crystal, symmetry, case, method, result
ordered Cs2Te1.5S1.5, P1, (-1 1 1) slab, r²SCAN+rVV10, surface energy per unit area 0.26 J/m^2
ScSbO3, R-3, -, HSE06 hybrid DFT, theoretical energy band gap 4.38 eV